crystal & case & theory & remark & total energy minus that of the AcB CbA stacking [meV per unit cell] & distance from the top atomic plane of the lower layer to the bottom atomic plane of the upper layer [Å] \\
\hline
bilayer of BiTeI (Te-Bi-I from the bottom) on BiTeI (I-Bi-Te from the bottom) in AcB AcB stacking & stacking listed bottom to top, anions in uppercase & rev-vdW-DF2 & not checked against measurements; sensitive to the choice of valence shells & -32.56 & 2.939 \\